{"formula": "gas-phase oxidative addition Ir(C2H4)Cp + CH3CH2I → Ir(C2H4)(C2H5)CpI", "xc": "ωB97M-V//ωB97X-D3(BJ)", "remark": "this method missed its lab check on transition metals' reaction enthalpies", "reaction enthalpy at 298 K [kJ/mol]": -203.3, "Gibbs energy of reaction at 100 °C and 1 bar [kJ/mol]": -130.8, "Gibbs energy of reaction at 200 °C and 1 bar [kJ/mol]": -111.2, "Gibbs energy of reaction at 300 °C and 1 bar [kJ/mol]": -91.7, "Gibbs energy of reaction at 400 °C and 1 bar [kJ/mol]": -72.3}
{"formula": "gas-phase reaction Al(N(CH3)2)2I → Al(N(CH3)2)I + N(CH3)2", "xc": "RPBE//PBE0-D3(BJ)", "remark": "not checked against measurements", "reaction enthalpy at 298 K [kJ/mol]": 299.7}
{"formula": "the gas-phase reaction Si(NHtBu)4 → Si(NH2)(NHtBu)3 + Me2C=CH2", "xc": "ωB97M(2)//PBE0-D3(BJ)", "remark": "not checked against measurements", "reaction enthalpy at 298 K [kJ/mol]": 64.6}
{"formula": "gas-phase oxidative-addition reaction [Rh(acac)(CO)] + HCl → [RhH(acac)Cl(CO)]", "case": "acac: acetylacetonate", "xc": "r2SCAN-D4//ωB97X-D3(BJ)", "remark": "the same calculation in ωB97M-V missed its lab check on transition metals' reaction enthalpies", "reaction enthalpy at 298 K [kJ/mol]": -143.4}
{"formula": "the gas-phase ligand exchange Si(CH3)3(N(CH3)2) + AlH3 → SiH(CH3)2(N(CH3)2) + AlH2(CH3)", "xc": "PW6B95-D3(BJ)//ωB97X-D3(BJ)", "remark": "not checked against measurements", "reaction enthalpy at 298 K [kJ/mol]": 0.6}
{"formula": "gas-phase ligand exchange ScCp3 + Al(CH3)3 → Sc(CH3)Cp2 + Al(CH3)2Cp", "xc": "PW6B95-D3(BJ)//ωB97X-D3(BJ)", "remark": "not checked against measurements", "reaction enthalpy at 298 K [kJ/mol]": 58.1}
{"formula": "gas-phase reaction InI3 + NH3 → InI2(NH2) + HI", "xc": "CCSD(T)//PBE0-D3(BJ)", "remark": "not checked against measurements", "reaction enthalpy at 298 K [kJ/mol]": 122.5}
{"formula": "homogeneous gas reaction YCl3 + H → YCl2 + HCl (abstraction by H)", "xc": "r2SCAN-D4//ωB97X-D3(BJ)", "remark": "the same calculation in ωB97M-V missed its lab check on transition metals' reaction enthalpies", "reaction enthalpy at 298 K [kJ/mol]": 86.8}
{"formula": "gas-phase reaction PCl3 + NH3 → PCl2(NH2) + HCl", "xc": "CCSD(T)//PBE0-D3(BJ)", "remark": "not checked against measurements", "reaction enthalpy at 298 K [kJ/mol]": -4.4}
{"formula": "gas-phase reaction SiHCl3 + H2O → SiHCl2(OH) + HCl", "xc": "PBE0-D3(BJ)", "reaction enthalpy at 298 K [kJ/mol]": -12.4, "reaction entropy at 298 K and 1 bar [J/(mol K)]": 5}
{"formula": "gas-phase reaction WOF4 + HCl → WOClF3 + HF", "xc": "PW6B95-D3(BJ)//ωB97X-D3(BJ)", "remark": "the same calculation in ωB97M-V missed its lab check on transition metals' reaction enthalpies", "reaction enthalpy at 298 K [kJ/mol]": 22.8}
{"formula": "the gas-phase abstraction ReCl5 + H → ReCl4 + HCl", "xc": "ωB97M-V//ωB97X-D3(BJ)", "remark": "this method missed its lab check on transition metals' reaction enthalpies; strong spin-orbit coupling is left out", "reaction enthalpy at 298 K [kJ/mol]": -182.8, "Gibbs energy of reaction at 100 °C and 1 bar [kJ/mol]": -203.4, "Gibbs energy of reaction at 200 °C and 1 bar [kJ/mol]": -207.9, "Gibbs energy of reaction at 300 °C and 1 bar [kJ/mol]": -212.0, "Gibbs energy of reaction at 400 °C and 1 bar [kJ/mol]": -215.8}